DFT results

SevenNet-0 (machine-learned potential) run on TaNb (Cmmm) finished: V/N = 18.3 Å³ per atom
PET-MAD-S 1.6 (machine-learned potential) run on RbKGeF6 (P3m1) finished: compression modulus = 32 GPa
PBE run on Ta2Ga3, (100) film, about 10 Å thick ({310} on the underlying cubic axes), with Zn for the outermost Ga finished: work function Φ = 4.08 eV
PBEsol0 run on GeSSe (P3m1), sheet, 1 layer (remark: doubtful) finished: electron affinity (EA) = 5.45 eV
PBE run on (11-20) Ge3C surface (R3m), t_film = 7.3 Å finished: work function Φ = 4.14 eV
MACE-MPA-0+D3(BJ) (machine-learned potential) run on ScYO3 (R32) finished: G_Hill = 71.14 GPa, Young's modulus (Voigt–Reuss–Hill average) = 185.0 GPa, elastic constant C11 = 284.0 GPa, elastic constant C12 = 141.3 GPa, elastic constant C13 = 95.07 GPa, elastic constant C33 = 198.6 GPa
PBE run on Sn3SeTe2 (P-3m1), neutral Te interstitial, 24-atom cell finished: calculated gap between the highest occupied and lowest unoccupied levels = 0.000 eV
PBEsol run on InAl3O6 (R3), Cd substituting for In, site fraction 1/4 finished: net magnetic moment of the simulation cell (spin only) = 1 μ_B, largest atomic spin magnetic moment = 0.100 μ_B